First-principles data

Task: estimate the ωB97M-V/SMD//B3LYP-D4 with no outer waters result for the aqueous equilibrium [Fe(CN)5(H2O)]³⁻ + CN⁻ ⇌ [Fe(CN)6]⁴⁻ + H2O (ligand, in any protonation state: cyanide) (remark: this method missed its lab check; the method's mean absolute error on like measurements is 8.1 log units; a species may have a lower form).
Answer: log10 of the binding constant at 25 °C 9.0 and standard Gibbs energy of reaction at 25 °C -51.2 kJ/mol

Q: What does r2SCAN+rVV10//rev-vdW-DF2 give for the reaction TaF4* → TaF3* + F* on Si-terminated TaSi2(10-12) (remark: this method puts whole depositions too far uphill)?
A: The reaction energy (each species adsorbed separately) is 0.28 eV.

Q: What does harmonic transition-state theory on RPBE//rev-vdW-DF2 give for Mo(NH₂)Cl₄* decomposition to Mo(NH)Cl₄* + H* over Mo/N-terminated β-Mo₂N(001)?
A: The log10 of the forward rate constant in s⁻¹ (200 °C) is 0.3, the log10 of the forward rate constant in s⁻¹ (300 °C) is 2.5, the log10 of the forward rate constant in s⁻¹ (400 °C) is 4.1 and the log10 of the backward rate constant in s⁻¹ (300 °C, per site at unit coverages) is 1.8.

Q: What does LAK on r2SCAN geometries give for an In atom (bonded to 6 O at 2.15 to 2.47 Å) in amorphous indium-gallium oxide (3:1 In:Ga) (no defects, quench #1) (remark: such values missed their lab check, which had only other elements; a learned potential made the glass)?
A: The quadrupole coupling C_Q of ¹¹⁵In is 199 MHz.

Q: What does rev-vdW-DF2 give for CH₃NH on the Al/Sc-terminated (111) surface of Al₃Sc (remark: this method missed its lab check)?
A: The formation energy (against CH4(g), NH3(g) and H2(g)) is -0.01 eV.

Task: estimate the RPBE result for (101̄4)[12̄10] symmetric tilt grain boundary in hcp Re (remark: the same calculation in r2SCAN missed its lab check).
Answer: grain boundary energy 1.338 J/m²

Task: estimate the r2SCAN with a full core hole result for an O atom (neighbours In at 2.13 Å (which has 5 O), In at 2.15 Å (6 O), In at 2.51 Å (6 O), In at 2.54 Å (6 O); 1.97 Å from the defect) at an O vacancy (charge +2; the missing O was bonded to 4 In; nearest metals In at 2.0 Å, In at 2.4 Å, In at 2.5 Å, In at 2.7 Å and In at 3.2 Å) in amorphous In2O3 (remark: such values missed their lab check; a learned potential made the glass; includes a lasting rearrangement of the glass).
Answer: shift of the onset of the O K-edge absorption (relative to the same atom without the defect) -0.03 eV and shift of the centroid of the O K-edge absorption (relative to the same atom without the defect) -0.52 eV

Q: What does ωB97M-V/SMD//B3LYP-D4 with no outer waters give for the [TaO(OH)₅]²⁻ anion in water (geometry: octahedral, multiplicity: 1)?
A: The intrinsic atomic orbital charge on Ta is 1.86 e, the intrinsic atomic orbital charge on the oxo ligand is -0.94 e, the mean intrinsic atomic orbital charge per hydroxide ligand is -0.59 e and the intrinsic atomic orbital charge on the most positive H is 0.380 e.